When the reaction Mg-O-H* + Hf(NMe2)4 → Mg-O-Hf(NMe2)3* + HNMe2 (next cycle's ligand exchange; following O-H* + MgCp2 → O-Mg(C5H5)* + CpH and then O-Mg(C5H5)* + H2O → O-Mg(OH)* + CpH; the grafted Mg is bonded to two O and one OH of the surface) on α-cristobalite SiO2(101) with 4.9 single silanols per nm² (1.63 nm² cell) is calculated with RPBE//r2SCAN+rVV10 (remark: not checked against measurements; the reference surface relaxed to a lower form), the net reaction energy including product desorption, from separated reactants to separated products is -0.65 eV, the reaction energy from separated reactants to adsorbed products, before desorption is -0.90 eV and the energy required to desorb the gaseous product is 0.24 eV. We ran PBE0-D3(BJ)//ωB97X-D3(BJ) on the gas-phase dissociative ionization e⁻ + GeCl2(NEtMe) → GeCl2⁺ + NEtMe + 2 e⁻ (remark: not checked against measurements) and found that its reaction threshold energy from thermochemistry at 0 K is 11.26 eV. We ran HSE06-D3(BJ)//r2SCAN+rVV10 on the reaction GeCl4(g) → GeCl3* + Cl* (dissociative adsorption) at two neighbouring top atoms (bare Si and bare Si) on otherwise H-passivated Si(111) surface (periodic surface cell, 1.15 nm²) (remark: r2SCAN+rVV10 missed its lab check on barriers) and found that its transition-state energy relative to the adsorbed state is 0.19 eV, its TS energy vs. separated reactants is -0.38 eV, its backward reaction barrier is 3.15 eV and its E_a,overall (largest energy increase from any state to a later one) is 0.19 eV. We ran r2SCAN+rVV10 on one Pd atom on free-standing graphene with a single C vacancy, at 2% biaxial tension (remark: not checked against measurements; leaving the opening costs more) and found that its penetration barrier through the sheet from the landing site is 2.56 eV. We ran hybrid DFT (HSE06) on Zn on Ga's site in free-standing monolayer GaTe (remark: such values missed their lab check) and found that its donor level (0/+) above E_v is 0.20 eV, its donor level (0/+) below E_c is 1.97 eV, its Fermi-level position of the +1/0 charge-state transition, with the vacuum level as zero is -5.53 eV, its acceptor level (−/0) above E_v is 0.79 eV, its acceptor level (−/0) below E_c is 1.38 eV and its Fermi-level position of the 0/-1 charge-state transition, with the vacuum level as zero is -4.94 eV. When Se on Si's site at the extrinsic stacking fault on (111) in SiC [No. 216] (charge state 0) is calculated with DFT (r2SCAN) (remark: not checked against measurements; the charge may not stay on the guest; a lower structure may be missing), the segregation energy at the site closest to the fault plane (negative = bound) is -0.081 eV and the change in fault energy per 1% of sites, estimated for a dilute random solid solution is 5.5 mJ/m². When the La_Al defect in α-Al2O3 [No. 167] (charge +1, spin 1/2, about C1 symmetry, nucleus: La with 10 O at 2.14 to 3.05 Å, part of the defect, 4.12 Å from the atom with the most spin) is calculated with r2SCAN on HSE06 geometries, the Voronoi atomic spin population ρ is 0.036 electrons. We ran transition-state theory on rev-vdW-DF2//r2SCAN+rVV10 on the reaction H2 → H* + H* (on the surface's metal atoms) on bare tetragonal W2N(001), of the β-Mo2N type (1.46 nm² slab cell, gas phase at 10 Pa) (remark: r2SCAN+rVV10 missed its lab check on barriers; assumes that the H is carried off; its electronic state is in doubt; the adsorbed molecule has a nearly broken bond; the slab has a lower form) and found that its log10(net TOF / s⁻¹) at 150 °C, without competing reactions is 5.3, its log10(net TOF / s⁻¹) at 250 °C, without competing reactions is 5.2, its log10(net TOF / s⁻¹) at 350 °C, without competing reactions is 5.2 and its log10(net TOF / s⁻¹) at 450 °C, without competing reactions is 5.1. When the Ta_Ga defect in GaAs (neutral defect with 2 unpaired electrons) is calculated with hybrid DFT (HSE06) (remark: from a small supercell, whose images affect the defect strongly), the isotropic on-site force constant of Ta is 15.6 eV/Å². We ran DFT (r2SCAN) on Hf3Si2 [P4/mbm] (r2SCAN structure) and found that its ⟨v_F⟩ is 3.85 ×10⁵ m/s. We ran LAK ΔSCF on r2SCAN geometries on the metal atom (of those within 4 Å) whose 1s level changes most at interstitial H (charge +1) in amorphous InZnO_x (In/Zn = 5/1) (remark: not checked against measurements; a learned potential made the glass) and found that its site-to-site variation (1σ) in the In 3d core-level shift across the 5 sites where the atom in question is In is 0.09 eV. We ran PBEsol on rescaled r2SCAN geometries on a free-standing 1.07 nm thick (001) film of TiSi2 [No. 70] (axes a, b, c in increasing length, film of 5 atomic layers with an ordered N adsorbate layer of 5.1 atoms per nm² on top, conduction along [1-10] at 300 K) (remark: not checked against measurements) and found that its ballistic conductance divided by width (G_b/W) is 4.53 G₀/nm, its ballistic conductance per unit cross-sectional area is 0.331 ×10¹⁵ S/m², its ballistic conductance per area normalized to the bulk value is 0.529 and its (σ/τ)/(σ/τ)_bulk at equal constant τ is 0.292.